DFT results

Task: estimate the B2GP-PLYP-D3(BJ)//ωB97X-D3(BJ) result for gaseous GaHFCl (name: chlorofluorohydridogallium) (remark: not checked against measurements).
Answer: adiabatic ionization potential 11.42 eV, AEA 1.10 eV and vertical detachment energy (VDE) of the anion 2.32 eV

Q: What does ωB97M-V//ωB97X-D3(BJ) give for gaseous Nb(SiH3)Cl3 (name: trichloro(silyl)niobium) (remark: not checked against measurements)?
A: The adiabatic ionization potential is 7.72 eV.

Task: estimate the PBE0-D3(BJ)//ωB97X-D3(BJ) result for gaseous P2H4 (name: diphosphane) (remark: not checked against measurements).
Answer: adiabatic ionization potential 8.63 eV

Task: estimate the ωB97M-V//ωB97X-D3(BJ) result for gaseous Mo(CO)3(NMe3) (name: tricarbonyl(trimethylamine)molybdenum) (remark: not checked against measurements).
Answer: adiabatic ionization potential 6.61 eV

Q: What does r2SCAN-D4//ωB97X-D3(BJ) give for gaseous PtI (name: platinum monoiodide) (remark: not checked against measurements; includes a large, rough spin-orbit shift; the ion may have a lower form)?
A: The adiabatic ionization potential is 8.59 eV.